Compound; Symmetry; Case; Method; Result
orthorhombic SnNi5; Cmmm; -; r2SCAN meta-GGA; lowest ω_opt(Γ) (< 0 if imaginary) 139.1 1/cm
CsRbPb2STe2; Cm; +3.6% shear strain between [001] and [010]; r2SCAN meta-GGA; "lowest ω_opt(Γ) (< 0 if imaginary) 17.65 1/cm; mean high-frequency relative permittivity 6.115; static refractive index n(0) averaged over directions 2.473"
monoclinic W5TaTi2; C2/m; +3% biaxial strain in the (001) plane; PET-OMAD-S (machine-learned potential); lowest ω_opt(Γ) (< 0 if imaginary) 111.7 1/cm
Li3Cu; Pmm2; -; HSE06 hybrid DFT; lowest ω_opt(Γ) (< 0 if imaginary) 71.68 1/cm
BaSrBiF; P4/nmm; on the lattice of BaCaBiF; PET-MAD-S 1.6 (machine-learned potential); lowest ω_opt(Γ) (< 0 if imaginary) 48.03 1/cm
La6Cu3Ni; Amm2; +1% uniaxial strain along [010], other dimensions held; PET-OMAD-S (machine-learned potential); lowest ω_opt(Γ) (< 0 if imaginary) -29.19 1/cm
monoclinic Th3Se3H3IBr2; Cm; -; r2SCAN+D3(BJ); lowest ω_opt(Γ) (< 0 if imaginary) 59.39 1/cm
trigonal CdAgLaAs2; P3m1; -; PET-OMAD-S (machine-learned potential); "lowest ω_opt(Γ) (< 0 if imaginary) 59.92 1/cm; Tr(κ_L)/3 at 300 K 1.834 W/(m K); lattice thermal conductivity κ_⊥ (normal to c) at 300 K 2.197 W/(m K); c-axis κ_lat at 300 K 1.109 W/(m K); isotropic average of the lattice thermal conductivity tensor at 300 K in the absence of isotopic disorder 1.838 W/(m K)"
orthorhombic ordered Ta0.5Nb0.5SbO5; Amm2; -; DFT (PBEsol); "lowest ω_opt(Γ) (< 0 if imaginary) 64.41 1/cm; mean high-frequency relative permittivity 3.763; static refractive index n(0) averaged over directions 1.940"
Ta2Nb2CN; P3m1; -; PET-OMAD-S (machine-learned potential); lowest ω_opt(Γ) (< 0 if imaginary) 52.46 1/cm
rhombohedral ZrOHI; R-3m; at 2 GPa; PET-OMAD-S+D3(BJ) (machine-learned potential); lowest ω_opt(Γ) (< 0 if imaginary) 60.46 1/cm
rhombohedral ordered Ga0.75Al0.25P0.25As0.75; R3m; at 2 GPa; HSE06 hybrid DFT; lowest ω_opt(Γ) (< 0 if imaginary) 53.44 1/cm
Nb4InGaC2; P-6m2; -; MACE-MPA-0 (machine-learned potential); lowest ω_opt(Γ) (< 0 if imaginary) 68.48 1/cm
tetragonal Ga2SiS; I-42d; +2% uniaxial strain along [100], other dimensions held; r2SCAN meta-GGA; "lowest ω_opt(Γ) (< 0 if imaginary) 83.75 1/cm; mean high-frequency relative permittivity 10.31; static refractive index n(0) averaged over directions 3.211"
orthorhombic In3PSb2; Pmm2; -; r2SCAN meta-GGA; "lowest ω_opt(Γ) (< 0 if imaginary) 35.14 1/cm; Tr(κ_L)/3 at 300 K 9.401 W/(m K); isotropic average of the lattice thermal conductivity tensor at 300 K in the absence of isotopic disorder 9.433 W/(m K)"
3R-CuScO2; -; +1.5% biaxial strain in the (11-20) plane; PBEsol+U; lowest ω_opt(Γ) (< 0 if imaginary) 128.0 1/cm
Cu3Sn; P63/mmc; +2% biaxial strain in the (0001) plane; HSE06 hybrid DFT; lowest ω_opt(Γ) (< 0 if imaginary) 78.53 1/cm
tetragonal ordered Hf0.5Zr0.5Au; P4mm; -; r2SCAN meta-GGA; lowest ω_opt(Γ) (< 0 if imaginary) 91.43 1/cm
orthorhombic ordered Hg0.25Mg0.75Te; Amm2; +2% uniaxial strain along [001]; r2SCAN+D4; lowest ω_opt(Γ) (< 0 if imaginary) 22.81 1/cm
cubic RuLaNaH6; F-43m; +4.5% shear strain between [001] and [110]; r2SCAN meta-GGA; "lowest ω_opt(Γ) (< 0 if imaginary) 147.8 1/cm; mean high-frequency relative permittivity 4.916; static refractive index n(0) averaged over directions 2.217"
hexagonal TiSSe; P63mc; on the lattice of SnSSe; rVV10; lowest ω_opt(Γ) (< 0 if imaginary) -61.74 1/cm
tetragonal Zn3Ag2Pt; P4/mmm; -; HSE06 hybrid DFT; lowest ω_opt(Γ) (< 0 if imaginary) 51.92 1/cm
monoclinic La4S2TeSeH4; C2/m; +0.8% biaxial strain in the (001) plane; DFT (PBEsol); "lowest ω_opt(Γ) (< 0 if imaginary) 81.58 1/cm; mean high-frequency relative permittivity 8.507; static refractive index n(0) averaged over directions 2.917"
MgZn4Se3Te2; Cm; +2% biaxial strain in the (001) plane, other dimensions held; r2SCAN meta-GGA; "lowest ω_opt(Γ) (< 0 if imaginary) 52.40 1/cm; mean high-frequency relative permittivity 6.512; static refractive index n(0) averaged over directions 2.552"
tetragonal Sb4GaNAs4; I-4; -; rev-vdW-DF2; lowest ω_opt(Γ) (< 0 if imaginary) 60.45 1/cm
NaLiS; F-43m; -; PET-OMAD-S (machine-learned potential); lowest ω_opt(Γ) (< 0 if imaginary) 240.5 1/cm
tetragonal PtTa; P4/mmm; -; SevenNet-l3i5 (machine-learned potential); lowest ω_opt(Γ) (< 0 if imaginary) 96.84 1/cm
orthorhombic molybdenum triselenide (MoSe3); Pnma; -; r2SCAN+rVV10; lowest ω_opt(Γ) (< 0 if imaginary) 23.04 1/cm
stannite-type CdCu2SiTe4; -; +3% biaxial strain in the (110) plane, other dimensions held; SevenNet-l3i5+D3(BJ) (machine-learned potential); lowest ω_opt(Γ) (< 0 if imaginary) 43.48 1/cm
monoclinic ordered Cs2Si0.5Ge0.5S3; Cm; at 4 GPa; HSE06 hybrid DFT; lowest ω_opt(Γ) (< 0 if imaginary) 24.17 1/cm
monoclinic Al2Sr3As3P; C2; -2.4% uniaxial strain along [100]; DFT (PBEsol); lowest ω_opt(Γ) (< 0 if imaginary) 54.67 1/cm
hexagonal LuNaO2; P63/mmc; +2% uniaxial strain along [1-100]; DFT (PBEsol); "lowest ω_opt(Γ) (< 0 if imaginary) 29.05 1/cm; mean high-frequency relative permittivity 3.733; static refractive index n(0) averaged over directions 1.932"